Simulation summary

formula & symmetry & case & method & remark & result \\
\hline
orthorhombic tin zirconium nitride SnZrN$_2$ & Ima2 & - & GGA-PBE & doubtful: it includes the strain energy of another functional's geometry & E$_f$ -0.66 eV/atom \\
CuAu-ordered In$_{0.5}$Ga$_{0.5}$Sb & P$\bar{4}$m2 & (001) biaxial strain, ε$_∥$ = +2%, ε$_⊥$ = 0 & PET-OMAD-S+D3(BJ) (machine-learned potential) & - & minimum optical phonon frequency ω$_{min}$ at the Γ point (imaginary modes negative) 44.18 1/cm \\